First-principles data

[rev-vdW-DF2] POF3 adsorbed on Rh(111) (remark: this method missed its lab check; some starts fell apart, so it may be short-lived): adsorption energy (negative if bound) = -0.49 eV, formation energy (against H2O(g), PH3(g), HF(g) and H2(g)) = -2.23 eV
[transition-state theory on r2SCAN+rVV10] amorphous SiO2 with 4.1 OH per nm², carrying the product of O-H* + Mo(C6H6)2 → O-Mo(C6H6)(C6H6·H)*, reaction Mo(C6H6)(C6H6·H)* + H2 → MoH(C6H6)* + C6H6·H2, 1.45 nm² surface unit cell, gas-phase pressure of 10 Pa (remark: not checked against measurements; a lower path may exist; one patch of a glass that a learned potential made; the precursor's own reaction is doubtful; the saddle covers only part of the step; the slab has a lower form): log10 of the net rate per site in s⁻¹, ignoring competing reactions (150 °C) = -12.3, log10 of the net rate per site in s⁻¹, ignoring competing reactions (250 °C) = -8.4, log10 of the net rate per site in s⁻¹, ignoring competing reactions (350 °C) = -5.9, log10 of the net rate per site in s⁻¹, ignoring competing reactions (450 °C) = -4.1
[r²SCAN] Ru (No. 194), Al on Ru's site at the top of the slip by 1/3[-12-10] on (10-10) (remark: not checked against measurements): segregation energy (on the site nearest the fault plane, negative if bound) = -0.344 eV, segregation energy (on the lowest site near the fault, negative if bound) = -0.591 eV
[ωB97X-D3(BJ)] reactant complex for gas-phase oxidative addition of HI to Ru(CH2CHCHCH2)(CO)2 to give RuH(CH2CHCHCH2)I(CO)2, spin-zero state: entropy at 298 K and 1 bar relative to the separated reactants = -141.3 J/(mol K), total Hirshfeld charge on the first reactant's atoms = -0.18 e
[ωB97M-V//ωB97X-D3(BJ)] gaseous MoCl4(OEt)⁻, triplet, anion of: tetrachloro(ethoxo)molybdenum (remark: the singlet is spin-contaminated, so the true gap is probably about twice this): electronic energy of the singlet relative to the triplet = 0.34 eV
[harmonic transition-state theory on optB88-vdW//rev-vdW-DF2] the reaction Si3H8* → SiH3SiHSiH3* + H* on Si-terminated tetragonal MoSi2(112) precovered with 16.9 Si per nm², 1.24 nm² cell (remark: the same calculation in rev-vdW-DF2 missed its lab check on clean surfaces' barriers; the surface itself rearranges; the layer rearranges into a lower form than its reference; the layer has a lower arrangement that the search missed; counts from the reactant's rearranged layer): log10 of the forward rate constant in s⁻¹ (200 °C) = 7.7, log10 of the forward rate constant in s⁻¹ (300 °C) = 8.4, log10 of the forward rate constant in s⁻¹ (400 °C) = 8.9, log10 of the backward rate constant in s⁻¹ (300 °C, per site at unit coverages) = -2.8
[HSE06 + one-dimensional multiphonon theory] monoclinic HfO2 (P21/c), Os on Hf's site, net spin 2 μB at charge 0 and 1 μB at charge -1 (remark: such values missed their lab check badly, and real capture can be far faster): direct multiphonon capture cross-section at 300 K (electron capture at charge 0) = 5.7e-20 cm², direct multiphonon capture cross-section at 150 K (electron capture at charge 0) = 2.3e-20 cm², direct multiphonon capture cross-section at 450 K (electron capture at charge 0) = 2.1e-19 cm², direct multiphonon capture coefficient at 300 K (electron capture at charge 0) = 5.3e-13 cm³/s, activation energy of the capture cross-section near 300 K (electron capture at charge 0) = 0.07 eV
[PBEsol on HSE06 geometries] SiO2 film on (1-100)-oriented 4H-SiC, model's 64 O atoms bonded to two Si in the amorphous SiO2 in a stack (remark: atoms' shifts narrowly missed their lab check; one small model of the interface): mean initial-state O 1s binding-energy shift (relative to the mean line inside the amorphous SiO2) = 0.00 eV, lowest initial-state O 1s binding-energy shift (relative to the mean line inside the amorphous SiO2) = -0.38 eV, highest initial-state O 1s binding-energy shift (relative to the mean line inside the amorphous SiO2) = 0.46 eV